crystal  case  functional  remark  result
Al-terminated RuAl(100) slab with one N atom substituted for Al in its uppermost atomic plane  relaxed N position: off-site  rev-vdW-DF2  this method missed its lab check on pure metals  formation energy of substitutional N at the Al site relative to NH3(g) − 3/2 H2(g) and Al(s) 2.62 eV; energy of the impurity at this site relative to the same kind of site 5.8 Å deep (negative means more stable here) -1.93 eV
S_Ir defect 0.6 Å beneath the Si-terminated (011) surface of IrSi  b < a < c setting, S relaxes off-site  rev-vdW-DF2  this method missed its lab check on pure metals  S_Ir defect formation energy with chemical potentials from gas-phase H2S minus H2 for S and the elemental solid for Ir 0.06 eV
B in place of one Ni atom 0.5 Å below the Ni/Si-terminated NiSi(111) surface  axes b < a < c, B relaxes off the site  rev-vdW-DF2  this method missed its lab check on pure metals  formation energy of substitutional B on the Ni site relative to BH3(g) − 3/2 H2(g) and ferromagnetic Ni(s) 0.73 eV; energy of the impurity at this site relative to the same kind of site 4.0 Å deep (negative means more stable here) -0.72 eV
Si-terminated CoSi2(111) slab with one Ir atom substituted for Si in its uppermost atomic plane  relaxed Ir position: off-site  rev-vdW-DF2  this method missed its lab check on pure metals; the thin clean slab is slightly more stable with its upper planes slid  substitution energy E_sub (Ir on the Si site, elemental solid reference states) 0.67 eV; energy of the impurity at this site relative to the same kind of site 6.1 Å deep (negative means more stable here) 0.31 eV
amorphous Ta50Si20N30 with one Ta atom replaced by Al  averaged over the different sites  DFT (r2SCAN)  not checked against measurements; a learned potential made the glass  E_sub with μ_Al and μ_Ta set to the bulk elements 0.86 eV
Al-terminated Al3Ti(110) slab with one N atom substituted for Al in its uppermost atomic plane  relaxed N position: off-site  r2SCAN+rVV10 on rescaled rev-vdW-DF2 geometries  the same calculation in rev-vdW-DF2 missed its lab check on pure metals  formation energy of substitutional N at the Al site relative to NH3(g) − 3/2 H2(g) and Al(s) 1.36 eV; energy of the impurity at this site relative to the same kind of site 5.4 Å deep (negative means more stable here) -0.23 eV
N substituting for one Si atom at a depth of 4.1 Å in Si-terminated NbSi2(10-12)  relaxed N position: off-site  BEEF-vdW on rescaled rev-vdW-DF2 geometries  the same calculation in rev-vdW-DF2 missed its lab check on pure metals  formation energy of substitutional N at the Si site relative to NH3(g) − 3/2 H2(g) and Si(s) 3.28 eV
Zn substituting for one Al atom in the top layer of Al/Rh-terminated RhAl(110)  -  rev-vdW-DF2  this method missed its lab check on pure metals  substitution energy E_sub (Zn on the Al site, elemental solid reference states) 0.94 eV; energy of the impurity at this site relative to the same kind of site 4.3 Å deep (negative means more stable here) -0.18 eV
Cu in place of one Si atom 0.6 Å below the Si-terminated hexagonal MoSi2(10-11) surface  -  r2SCAN+rVV10 on rescaled rev-vdW-DF2 geometries  the same calculation in rev-vdW-DF2 missed its lab check on pure metals  substitution energy E_sub (Cu on the Si site, elemental solid reference states) 0.99 eV; energy of the impurity at this site relative to the same kind of site 4.5 Å deep (negative means more stable here) -0.19 eV
amorphous Ru50Ti50 with one Ti atom replaced by Rh  averaged over the different sites  RPBE on r2SCAN geometries  not checked against measurements; a learned potential made the glass; only 1 site gave a value  E_sub with μ_Rh and μ_Ti set to the bulk elements 0.31 eV
Sb_Ta in Ta(110) (site depth 2.2 Å)  -  BEEF-vdW on rescaled rev-vdW-DF2 geometries  the same calculation in rev-vdW-DF2 missed its lab check on pure metals  formation energy of substitutional Sb at the Ta site relative to SbH3(g) − 3/2 H2(g) and Ta(s) -0.94 eV; energy of the impurity at this site relative to the same kind of site 4.6 Å deep (negative means more stable here) 0.53 eV
one B atom filling a single Ni vacancy 2.1 Å beneath the Al/Ni-terminated (110) facet of NiAl  relaxed B position: off-site  BEEF-vdW on rescaled rev-vdW-DF2 geometries  the same calculation in rev-vdW-DF2 missed its lab check on pure metals  formation energy of substitutional B on the Ni site relative to BH3(g) − 3/2 H2(g) and ferromagnetic Ni(s) 1.62 eV; energy of the impurity at this site relative to the same kind of site 4.2 Å deep (negative means more stable here) -0.30 eV
amorphous TiN with one Ti atom replaced by Y  averaged over the different sites  PBEsol on r2SCAN geometries  not checked against measurements; a learned potential made the glass  E_sub with μ_Y and μ_Ti set to the bulk elements 0.51 eV
Sb_Pd in Pd(100) (site depth 1.9 Å)  -  r2SCAN+rVV10 on rescaled rev-vdW-DF2 geometries  the same calculation in rev-vdW-DF2 missed its lab check on pure metals  formation energy of substitutional Sb at the Pd site relative to SbH3(g) − 3/2 H2(g) and Pd(s) -3.61 eV; energy of the impurity at this site relative to the same kind of site 3.9 Å deep (negative means more stable here) -0.09 eV
B in place of one Ti atom 4.2 Å below the Si-terminated C49-TiSi2(021) surface  axes a < c < b, B relaxes off the site  rev-vdW-DF2  this method missed its lab check on pure metals; the real surface would probably be partly covered by its own adatoms; metastable, as a structure with a displaced host atom lies lower  formation energy of substitutional B at the Ti site relative to BH3(g) − 3/2 H2(g) and Ti(s) 3.29 eV
In_Rh substitutional defect in the outermost plane of the stepped Rh(211) facet  -  RPBE on rescaled rev-vdW-DF2 geometries  the same calculation in rev-vdW-DF2 missed its lab check on pure metals  formation energy of substitutional In at the Rh site relative to InH3(g) − 3/2 H2(g) and Rh(s) -3.51 eV; energy of the impurity at this site relative to the same kind of site 4.5 Å deep (negative means more stable here) -1.76 eV